Calculated properties

## Nb3SeBr7 [P3m1]
r2SCAN+D4 results
mean width of the phonons, as a share of their frequency, in r2SCAN with dispersion forces at 300 K: 1.0 %
ratio of the lattice thermal conductivity in r2SCAN with dispersion forces at 300 K in the best direction to that in the worst: 6.6
free path beyond which half of the heat is carried at 300 K by the Boltzmann equation in r2SCAN: 53.2 nm
mean lattice thermal conductivity with one isotope of each element at 300 K by the Boltzmann equation in r2SCAN: 3.89 W/(m K)
lattice thermal conductivity in r2SCAN with dispersion forces at 300 K in the best direction: 5.4 W/(m K)
share of the heat-carrying phonons' scattering that is by four-phonon collisions at 300 K by the Boltzmann equation in r2SCAN: 4 %

## PdSeS [Pca21]
r2SCAN+rVV10 results
mean width of the phonons, as a share of their frequency, in r2SCAN with dispersion forces at 300 K: 0.7 %
ratio of the lattice thermal conductivity in r2SCAN with dispersion forces at 300 K in the best direction to that in the worst: 10.3
free path beyond which half of the heat is carried at 300 K by the Boltzmann equation in r2SCAN: 69.1 nm
mean lattice thermal conductivity with one isotope of each element at 300 K by the Boltzmann equation in r2SCAN: 12.73 W/(m K)
share of the heat-carrying phonons' scattering that is by four-phonon collisions at 300 K by the Boltzmann equation in r2SCAN: 10 %
lattice thermal conductivity in r2SCAN with dispersion forces at 300 K in the best direction: 19.3 W/(m K)